ZnNiSi2O6 in C2/c; r2SCAN+U (remark: without LO-TO splitting); highest-frequency Γ mode without LO–TO splitting 1066 cm⁻¹
cubic MgMnCr4Se8 in F-43m, no. 216; r2SCAN and HSE06; wavenumber of the most intense infrared band 254 cm⁻¹; I_IR of the strongest band 1510 km/mol; ΣI_IR 2685 km/mol; largest ω_LO among the polar modes 312 cm⁻¹